{"formula": "Os(OH)2⁺ → Os(OH)⁺ + OH (gas phase)", "xc": "ωB97M-V//ωB97X-D3(BJ)", "remark": "not checked against measurements; a ground state's spin is unsure", "reaction energy for dissociation at 0 K [eV]": 4.61}
{"formula": "the gas-phase dissociation Si(OH)3(OEt)⁺ → Si(OH)3⁺ + OEt", "xc": "ωB97M-V//ωB97X-D3(BJ)", "remark": "not checked against measurements; a structure keeps a stray imaginary mode", "reaction energy for dissociation at 0 K [eV]": 2.21}
{"formula": "gas-phase dissociation NFBr2⁻ (much stretched) → NFBr + Br⁻", "xc": "ωB97M-V//ωB97X-D3(BJ)", "remark": "not checked against measurements", "reaction energy for dissociation at 0 K [eV]": 0.23}
{"formula": "gas-phase dissociation CF2=CFCH=CH2⁺ → CH2CHCFCF⁺ (rearranged) + F", "case": "parent molecule: 1,1,2-trifluoro-1,3-butadiene", "xc": "ωB97M-V//ωB97X-D3(BJ)", "remark": "not checked against measurements", "reaction energy for dissociation at 0 K [eV]": 3.60}
{"formula": "the gas-phase dissociation GeHBr3⁻ → GeBr3⁻ + H", "xc": "ωB97M-V//ωB97X-D3(BJ)", "remark": "not checked against measurements", "reaction energy for dissociation at 0 K [eV]": 1.00}
{"formula": "gas-phase dissociation of the loosely bound SnF4(CO)⁻ complex into SnF4⁻ and CO", "xc": "ωB97M-V//ωB97X-D3(BJ)", "remark": "not checked against measurements", "reaction energy for dissociation at 0 K [eV]": 0.12}
{"formula": "gas-phase dissociation TeMe(SH)⁻ → Te(SH) + CH3⁻", "xc": "ωB97M-V//ωB97X-D3(BJ)", "remark": "not checked against measurements", "reaction energy for dissociation at 0 K [eV]": 2.93}
{"formula": "Cl⁻ + HfCl2Br dissociation channel of isolated HfCl3Br⁻", "xc": "ωB97M-V//ωB97X-D3(BJ)", "remark": "not checked against measurements", "reaction energy for dissociation at 0 K [eV]": 2.86}